Simulation summary

| Compound | Symmetry | Functional | Remark | Result |
|---|---|---|---|---|
| SrCu₂As₂ (strontium copper arsenide) | I4/mmm | HSEsol | - | mean atomic volume 18.3 Å³ per atom |
| MgHF₃·H₂O | P1 | r2SCAN meta-GGA | - | formation enthalpy -2.20 eV per atom |
| Mn₂CoGe₂ (manganese cobalt germanide) | Pmma | r2SCAN meta-GGA | - | mean atomic volume 14.3 Å³ per atom |
| Cd₂AlPN₄ | I4̄2m | r2SCANh | - | theoretical min. direct gap 2.35 eV; mass density 5.91 g/cm³; energy relative to competing phases 154 meV/atom |
| BaSrAlVO₆ | F4̄3m | HSE06 hybrid DFT | - | theoretical min. direct gap 2.69 eV |
| NiAs-type CuSn | P6₃/mmc | rev-vdW-DF2 | - | net spin moment 0.00 μB per atom |
| GdCr₂B₆ (gadolinium chromium boride) | Immm | GGA-PBE | - | formation enthalpy -0.58 eV per atom |
| AgRe₂O₆ (silver rhenium oxide) | P4/mmm | r2SCAN meta-GGA | the magnetic order is undecided | net spin moment 0.00 μB per atom |
| CsSbF6 | R-3 | PBE0 | - | formation enthalpy -2.69 eV per atom |
| FeCrO₂(OH)₂ | P2₁ | r2SCAN+U | - | theoretical E_g 2.27 eV |
| NaPt3Cd4 | P4/mmm | r2SCAN meta-GGA | - | mass density 12.36 g/cm³; cohesive energy 3.12 eV per atom; DOS at the Fermi level 0.28 per eV per atom |
| KAlSbCl₇ | Cc | GGA-PBE | - | net spin moment 0.00 μB per atom |